Computed values

Q: What does r2SCAN shifted to the HSE06 gap give for CsAuI4O12 [P-1, No. 2]?
A: The lowest photon energy with direct absorption coefficient α_dir ≥ 1 μm⁻¹ is 3.48 eV, the calculated absorption onset relative to the band gap is 0.06 eV, the lowest photon energy with direct absorption coefficient α_dir ≥ 10 μm⁻¹ is 3.61 eV, the absorption coefficient at 589 nm from direct transitions is 0.00 per μm and the maximum theoretical PV efficiency for a 0.5-micrometer-thick absorber (direct absorption only) is 1.3 %.

Q: What does r²SCAN give for Y12Co6Sn [Im-3, No. 204]?
A: The shear modulus G is 35.0 GPa, the Young's modulus E is 86.8 GPa, the Poisson's ratio ν is 0.24, the theoretical density is 5.55 g/cm^3, the bulk modulus −V(∂P/∂V) is 55.4 GPa and the universal elastic anisotropy index is 0.00.

Q: What does r2SCAN+rVV10 give for CsCe2US8 [P-1]?
A: The electron occupation of the 5f subshell per uranium atom is 2.8, the occupied U 5f band center relative to the valence band maximum is -0.93 eV, the electron occupation of the 3p subshell per sulfur atom is 4.4 and the occupied S 3p band center relative to the valence band maximum is -2.20 eV.

Q: What does r2SCAN+rVV10 give for Fr4RbBr5 [Immm, No. 71]?
A: The principal EFG component V_zz at the Rb site is -1.89 ×10²¹ V/m², the η_Q(Rb) is 0.79, the magnitude of the Rb quadrupole coupling constant is 6.09 MHz and the highest zero-field quadrupole resonance frequency of the Rb nuclei is 3.35 MHz.

Task: estimate the r²SCAN result for Al3O3N [R-3m].
Answer: electron eff. mass (ab plane) 0.38 m0 and effective electron mass in the c direction 0.41 m0

Task: estimate the r2SCAN+U shifted to the HSE06 gap result for CuFe2Ti3(PO4)6 [P1, No. 1].
Answer: refractive index n for 589 nm light polarised at 48° to the c axis 1.86, refractive index n for 589 nm light polarised at 45° to the c axis 1.87 and 589 nm refractive index along an indicatrix axis inclined at 27° to a 1.90

Q: What does r²SCAN give for BaSnN2 [I-42d, No. 122]?
A: The electron eff. mass (ab plane) is 0.36 m0 and the effective electron mass in the c direction is 0.29 m0.

Q: What does HSE06 give for Tl3SrMn2Cl9 [P-3m1, No. 164]?
A: The calculated energy band gap is 4.72 eV.